{"compound": "CrRh2", "space_group": "P63/mmc", "system": "-1% biaxial strain in the (11-20) plane", "method": "PBEsol+DMFT", "largest lasting magnetic moment of any d shell in the paramagnetic regime [μB]": 0.291, "max. d-shell μ_inst [μB]": 2.080, "quasiparticle mass enhancement": 1.266}
{"compound": "Rh₃Sb", "space_group": "Pm-3m, no. 221", "method": "PBEsol+DMFT", "largest lasting magnetic moment of any d shell in the paramagnetic regime [μB]": 0.060, "max. d-shell μ_inst [μB]": 1.225, "quasiparticle mass enhancement": 1.164}
{"compound": "C₆HfSi₂V₃", "space_group": "P3m1, no. 156", "method": "PBEsol+DMFT", "largest lasting magnetic moment of any d shell in the paramagnetic regime [μB]": 0.288, "max. d-shell μ_inst [μB]": 1.707, "quasiparticle mass enhancement": 1.177}
{"compound": "CrMn₂Ni", "space_group": "P4/mmm, no. 123", "system": "+1.5% strain along [100], no Poisson relaxation", "method": "PBEsol+DMFT", "largest lasting magnetic moment of any d shell in the paramagnetic regime [μB]": 3.493, "max. d-shell μ_inst [μB]": 3.664}
{"compound": "Cl₂H₄O₂V", "space_group": "C2/m, no. 12", "method": "PBEsol+DMFT", "remark": "not the ground state", "largest lasting magnetic moment of any d shell in the paramagnetic regime [μB]": 2.959, "max. d-shell μ_inst [μB]": 3.033}
{"compound": "Ga₃Ru₄Zr", "space_group": "P4/mmm, no. 123", "method": "PBEsol+DMFT", "largest lasting magnetic moment of any d shell in the paramagnetic regime [μB]": 0.137, "max. d-shell μ_inst [μB]": 1.467, "quasiparticle mass enhancement": 1.208}
{"compound": "As₂CrCu₃", "space_group": "P-4m2, no. 115", "method": "PBEsol+DMFT", "largest lasting magnetic moment of any d shell in the paramagnetic regime [μB]": 2.375, "max. d-shell μ_inst [μB]": 2.946}
{"compound": "RuTa₂W₄", "space_group": "R-3m, no. 166", "method": "PBEsol+DMFT", "largest lasting magnetic moment of any d shell in the paramagnetic regime [μB]": 0.063, "max. d-shell μ_inst [μB]": 1.527, "quasiparticle mass enhancement": 1.028}